{"compound": "gaseous SiCl2Br2", "system": "name: dibromodichlorosilane", "method": "binary-encounter-Bethe (BEB) theory on G0W0 levels//ωB97X-D3(BJ)", "remark": "not checked against measurements", "electron-impact ionisation rate coefficient for Maxwellian electrons at kT = 2 eV [m³/s]": 3.4e-16, "electron-impact ionisation rate coefficient for Maxwellian electrons at kT = 3 eV [m³/s]": 3.3e-15, "electron-impact ionisation rate coefficient for Maxwellian electrons at kT = 5 eV [m³/s]": 2.4e-14, "electron-impact ionisation rate coefficient for Maxwellian electrons at kT = 10 eV [m³/s]": 1.3e-13}
{"compound": "AlH2Cl adsorbate on D0₂₃-type ZrAl3(110), Al termination", "method": "RPBE//rev-vdW-DF2", "remark": "the same calculation in rev-vdW-DF2 missed its lab check on binding energies", "harmonic-oscillator adsorption free energy at 10 Pa, 200 °C [eV]": -0.41, "harmonic-oscillator adsorption free energy at 10 Pa, 300 °C [eV]": -0.15, "harmonic-oscillator adsorption free energy at 10 Pa, 400 °C [eV]": 0.11}
{"compound": "(011) surface of antipolar orthorhombic (Pbca) Hf0.5Zr0.5O2", "system": "long axis along a, Δμ_H2O = -1.5 eV relative to an isolated molecule's energy at 0 K, lowest-energy termination", "method": "r2SCAN+rVV10", "remark": "not checked against measurements", "water areal density [H2O per nm²]": 4.1}
{"compound": "single layer of SnS-type SiSe", "system": "nonpolar reference, fully relaxed", "method": "PBEsol", "remark": "not checked against measurements; the gap closes away from the polar form, so it's sensitive to the k-mesh; the gap closes, so it's sensitive to the k-mesh", "energy measured from that of the polar phase [meV per 4-atom cell]": 37.84}
{"compound": "monoclinic HfO2", "space_group": "P21/c", "system": "W on Hf's site next to a vacancy of O, charge +2, spin 1, on the O site with 3 Hf at a mean 2.08 Å, about C1 symmetry, nucleus: O with 1 W at 1.93 Å and 2 Hf at 2.12 to 2.22 Å, 1.93 Å from the atom with the most spin", "method": "HSE06", "¹⁷O isotropic hyperfine coupling constant [MHz]": 2.20, "anisotropic ¹⁷O hyperfine coupling constant b (A∥ = a + 2b) [MHz]": -3.82, "¹⁷O quadrupole coupling constant [MHz]": 2.93, "EFG asymmetry (V_xx − V_yy)/V_zz": 0.41, "site spin magnetisation (Voronoi-cell integration) [electrons]": 0.056, "integrated s spin density inside the atomic PAW sphere [electrons]": -0.001}
{"compound": "single Co adatom on the Cu(100) surface whose outermost layer is one-quarter W", "method": "transition-state theory on RPBE with PBEsol's prefactor", "remark": "not checked against measurements; the adatom is metastable, as it's lower once it enters or rearranges the surface; the adatom is partly embedded, or the surface buckles under it; the added element's arrangement is assumed", "surface-diffusion hop rate per path, lowest-barrier direction, 25 °C [s⁻¹]": 29000, "surface-diffusion hop rate per path, lowest-barrier direction, 100 °C [s⁻¹]": 1.2e+06, "surface-diffusion hop rate per path, lowest-barrier direction, 250 °C [s⁻¹]": 9.2e+07, "surface-diffusion hop rate per path, lowest-barrier direction, 400 °C [s⁻¹]": 1e+09}
{"compound": "gas-phase ion-pair formation e⁻ + SbCl3(NMe3) → SbCl2(NMe3)⁺ + Cl⁻ + e⁻", "method": "CCSD(T)//ωB97X-D3(BJ)", "remark": "not checked against measurements", "reaction threshold energy from thermochemistry at 0 K [eV]": 5.92}
{"compound": "gas-phase abstraction MoHCp(CO)3 + CH3 → MoCp(CO)3 + CH4", "method": "ωB97X-D3(BJ)", "ΔS_r(T = 298 K, P = 1 bar) [J/(mol K)]": 6.1, "ΔZPE of reaction [kJ/mol]": 18.0}
{"compound": "Ti3SiC2", "space_group": "P63/mmc", "system": "Be diffusion via vacancies, substituting for Si, as a complex with a vacant Si site", "method": "r2SCAN", "remark": "not checked against measurements", "impurity–vacancy binding energy (positive if attractive) [eV]": -0.02}
{"compound": "GaAlSb2", "space_group": "P-4m2", "system": "In on Al's site, an ordered alloy", "method": "r2SCAN+rVV10", "Bader charge of the In atom in charge state 0 [e]": 0.50}
{"compound": "CCHCHCC* dissociation into CCHCHC* and C* on the Al/Ru-terminated RuAl(110) surface", "method": "RPBE//rev-vdW-DF2", "activation energy from the adsorbed reactant [eV]": 1.28}
{"compound": "bixbyite In2O3", "system": "Te substituting for O, N↑ − N↓ equivalent to 0 μB at q = +4 and 1 μB at q = +3", "method": "DD-r2SCAN", "remark": "it has rearranged away from the named sites; one charge is never the lowest (negative U); from an extrapolated curve; such barriers missed their lab check, and real ones can be far lower", "classical electron capture barrier at charge +4 from the configuration coordinate diagram [eV]": 0.00, "Marcus barrier for electron capture in charge state +4 [eV]": 0.01}
{"compound": "gas-phase reaction cyclo[C(CHCHO)CHCHCHCH] → cyclo[C(CHCO)CHCHCHCH] + H", "method": "a collision-limit estimate on PBE0-D3(BJ) with Lindemann falloff", "remark": "not checked against measurements", "upper bound on the rate constant as log10(k/s⁻¹), 300 °C, 100 Pa N2": -9.5}
{"compound": "amorphous oxide of Ga and Zn in the atomic ratio 1:2", "system": "Zn atom (bonded to 4 O at 1.91 to 2.06 Å), no defects, quench #6", "method": "LAK on r2SCAN geometries", "remark": "such values missed their lab check; a learned potential made the glass", "C_Q(⁶⁷Zn) [MHz]": 22.6}
{"compound": "V_O near the a-SiO2/β-Ga2O3(-201) interface", "system": "distance to interface 1 = 3.0 Å, in a-SiO2, Si coordination number 2", "method": "r2SCAN", "remark": "one site in one model; shallow levels aren't counted", "stable charge with the Fermi level at the VBM of β-Ga2O3 [e]": 2, "stable charge with the Fermi level at the CBM of β-Ga2O3 [e]": 0.00}
{"compound": "CoCl2(10-14)", "system": "reaction Co* + N2H4(g) → Co(N2H4)* at a top Co atom (originally bonded to 5 Cl), 1.49 nm² cell", "method": "RPBE//r2SCAN+rVV10", "remark": "not checked against measurements; its electronic state is in doubt", "energy of reaction for ligand uptake [eV]": -0.58}
{"compound": "amorphous multicomponent oxide with In, Ga and Zn cations in a mole ratio of 2:1:2", "system": "12 O atoms (those within 4 Å of the defect) at an O vacancy holding one H (charge +1; as H on metal; the missing O was bonded to 1 In, 1 Ga and 1 Zn; nearest metals Ga at 1.9 Å, Zn at 2.2 Å, Zn at 2.7 Å, In at 3.0 Å and Ga at 3.7 Å)", "method": "r2SCAN", "remark": "not checked against measurements; a learned potential made the glass; without the cell's charged background, about 0.2 eV higher per unit of positive charge", "mean initial-state O 1s core-level shift (CLS) in binding energy vs. the same atoms without the defect [eV]": 0.08}
{"compound": "(101)-oriented alpha-cristobalite SiO2 with 4.9 Q3 Si-OH surface sites per nm²", "system": "band of the O-H stretch of OH bonded to Ru and Si (one mode per cell) at the reacting site after the step O-Ru(C5H5)* + H2O → O-Ru(OH)* + CpH (earlier: RuCp2 binds at O-H and loses Cp as CpH), cell covering 1.6 square nanometres", "method": "PBEsol", "remark": "such values missed their lab check in r2SCAN+rVV10; the product may have lower forms", "harm. freq. [cm^-1]": 3564}
{"compound": "GaAl3P4", "space_group": "P-43m", "system": "Pd substituting for Ga, ordered phase of the alloy", "method": "r2SCAN with HSE06 band edges", "remark": "a charge may not be stable", "maximum stable charge state, q_max [e]": 2}
{"compound": "Ru72Al18O10 in the amorphous state", "system": "generated by melt quenching", "method": "r2SCAN on PBEsol geometries", "remark": "its elements have begun to separate, so it may depend on the cell's size; a learned potential made the glass", "electronic DOS N(ε_F) per atom [states/(eV atom)]": 0.77}
{"compound": "surface reaction MoOCl4* → MoCl4* + O* on silicon-terminated tetragonal MoSi2(112) precovered with 6.5 CH3/nm²", "system": "1.24 nm² of surface per periodic cell", "method": "rev-vdW-DF2", "remark": "this method missed its lab check on clean surfaces' barriers; the layer has a lower arrangement that the search missed; the saddle has no imaginary mode on a rigid slab; the surface itself rearranges; the layer rearranges into a higher form than its reference, and a lower one may exist; may include a further rebuilding of the surface; the clean surface's value is doubtful", "E_TS(covered) − E_TS(clean), both relative to the gas phase [eV]": 2.72}
{"compound": "perovskite-type NdAlO3", "system": "T = 0 K, single domain, constant-strain conditions, stress-free R-3c geometry, pseudo-cubic c ≥ b ≥ a", "method": "LDA", "remark": "not checked against measurements; functionals give different space groups", "dielectric constant along b between fields of ±1 MV/cm": 22.6, "electric-field-induced polarisation in the b direction under 1 MV/cm [μC cm⁻²]": 1.92, "energy storage density at 1 MV/cm along b [J/cm³]": 0.96}
{"compound": "Mo", "space_group": "Im-3m", "system": "cleavage fracture on a (100) plane decorated with Mn_Mo substitutional defects, Mn at the cleaved surface after relaxation, Mn areal density 2.52 nm⁻², i.e. 1 per 4 in-plane primitive cells, uncharged cell, interlayer spacing 1.58 Å at the cut", "method": "r2SCAN", "remark": "r2SCAN probably overstates the clean faces' magnetism", "electron work function (of the face with Mn) [eV]": 3.71}
{"compound": "polar Pca2₁ phase of HfO2 with 6.25 cat.% Sc and 6.25 cat.% P", "system": "zero external stress, one Hf28Sc2P2O64 SQS supercell, one domain, index 1 for the long axis and 3 for the polar axis, pointing along P relative to fluorite", "method": "PBEsol", "remark": "not checked against measurements; uncertain, as one strain is very soft", "piezoelectric charge coefficient (d33) [pm/V]": -1.9, "piezoelectric charge coefficient (d31) [pm/V]": -3.6, "piezoelectric charge coefficient (d32) [pm/V]": -3.5, "piezoelectric charge coefficient (d15) [pm/V]": -6.6, "piezoelectric charge coefficient (d24) [pm/V]": 12.4}
{"compound": "amorphous multicomponent oxide with In, Ga and Zn cations in a mole ratio of 3:2:1", "system": "O atom (neighbours In at 2.06 Å (which has 4 O), In at 2.21 Å (5 O), In at 2.21 Å (6 O), In at 2.37 Å (6 O); 2.76 Å from the defect) at an O vacancy (charge +2; the missing O was bonded to 4 In; nearest metals In at 2.2 Å, In at 2.4 Å, In at 2.5 Å, In at 2.5 Å and In at 3.0 Å)", "method": "r2SCAN", "remark": "not checked against measurements; a learned potential made the glass; without the cell's charged background, about 0.2 eV higher per unit of positive charge; with the core hole its sign may differ", "initial-state O 1s binding energy relative to the average for oxygen in the defect-free film [eV]": 0.77, "O 1s binding energy shift in the initial-state approximation, relative to the same atom without the defect [eV]": 0.69}
{"compound": "amorphous multicomponent oxide with In, Ga and Zn cations in a mole ratio of 1:4:1", "system": "O atom (bonded to 1 In and 2 Ga; 3.48 Å from the defect) at an O vacancy (charge +2; the missing O was bonded to 2 Ga and 1 Zn; nearest metals Ga at 2.0 Å, Ga at 2.3 Å, Ga at 2.6 Å, Zn at 2.7 Å and In at 3.4 Å)", "method": "HSE06 on r2SCAN geometries", "remark": "such values missed their lab check; a learned potential made the glass; includes a lasting rearrangement of the glass", "nuclear quadrupole coupling constant C_Q of ¹⁷O [MHz]": 5.70}
{"compound": "Ta(NMe2)5 adsorbed on Ge(100)-(2×1), with one H on each dimer atom", "system": "associative (non-dissociative) adsorption at 0.78 nm⁻²", "method": "r2SCAN+rVV10", "remark": "at best metastable, as a reacted form is lower in r2SCAN+rVV10", "Bader charge on the adsorbate (net, positive for electron loss) [e]": -0.01, "vacuum-level change caused by the adsorbate [eV]": -0.35}
{"compound": "Ta", "space_group": "Im-3m", "system": "V solute substituting for Ta at the 71° mixed dislocation with Burgers vector 1/2⟨111⟩, slip vector 1/2⟨111⟩ on (110), line sense along ⟨111⟩, one defect per 8.5 Å of dislocation length", "method": "PBEsol", "remark": "the same calculation in r2SCAN missed its lab check", "defect–dislocation interaction energy, with attraction counted as positive [eV]": 0.59}
{"compound": "β-Ga2O3", "system": "complex of Si substituting for Ga and C substituting for O, charge 0, spin 1/2, on the Ga site with 4 O at a mean 1.84 Å and the O site with 3 Ga at a mean 1.87 Å, about C1 symmetry, nucleus: Si with 3 O at 1.67 to 1.68 Å and 1 C at 1.77 Å, part of the defect, 1.77 Å from the atom with the most spin", "method": "r2SCAN on HSE06 geometries", "site spin magnetisation (Voronoi-cell integration) [electrons]": 0.025}
{"compound": "CH3N(CH3)CH2CH2N(CH2)CH2* dissociation into CH3N(CH3)CH2CH2NCH2* and CH2* on the Co/Si-terminated CoSi2(110) surface", "method": "harmonic transition-state theory on optB88-vdW//rev-vdW-DF2", "remark": "the same calculation in rev-vdW-DF2 missed its lab check on barriers", "log10(k_f/s⁻¹) at 200 °C": 8.0, "log10(k_f/s⁻¹) at 300 °C": 9.0, "log10(k_f/s⁻¹) at 400 °C": 9.7, "log10 of the reverse reaction rate per site in s⁻¹ at unit coverages and 300 °C": -2.1}
{"compound": "4H-SiC", "system": "complex of interstitial F and Ga substituting for Si, 4H polytype, charge -1, spin 1/2, on the hexagonal site of Si, about C1 symmetry, nucleus: Si with 1 F at 1.79 Å and 4 C at 1.89 to 1.94 Å, 1.89 Å from the atom with the most spin", "method": "PBEsol on HSE06 geometries", "remark": "this charge is never the stable one; the isotropic part lacks core polarization", "²⁹Si a_iso [MHz]": 17.9, "²⁹Si anisotropic hyperfine parameter b (with A∥ = a + 2b) [MHz]": 0.67}
{"compound": "Be diffusion in Rh (bulk)", "method": "r2SCAN", "remark": "this method missed its lab check", "Q_d, including any defect formation [eV]": 3.01}